Computed values

yttrium titanium tantalum oxide (YTiTaO6) [P-31c]
functional: LDA
theoretical minimum direct band gap: 3.461 eV

ScGe2SbTe5 [P3m1], +2% biaxial strain in the (0001) plane, other dimensions held
functional: GLLB-SC
theoretical minimum direct band gap: 0.856 eV

Zr2N2O [C2/m]
functional: HSE06
theoretical minimum direct band gap: 3.163 eV

yttrium copper tungsten oxide (YCuW2O8) [P-1]
functional: PBEsol
theoretical minimum direct band gap: 1.356 eV

gallium sesquioxide (Ga2O3) [Pnma], +0.75% uniaxial strain along [100]
functional: r²SCAN+D4
theoretical minimum direct band gap: 2.260 eV
expt.: unstrained Ga2O3 (β, C2/m): smallest direct gap 4.9 eV (ARPES)

lead mercury zinc sulfide (PbHg2ZnS4) [R3m]
functional: HSE06
theoretical minimum direct band gap: 1.349 eV

LaScAl2O6 [P-3m1], +0.5% uniaxial strain along [11-20]
functional: HSE06
theoretical minimum direct band gap: 5.285 eV
median optical excitation energy: 10.91 eV

Te4As3PSe2 [Cm], on the lattice of Te4As3PS2
functional: optB88-vdW
theoretical minimum direct band gap: 0.280 eV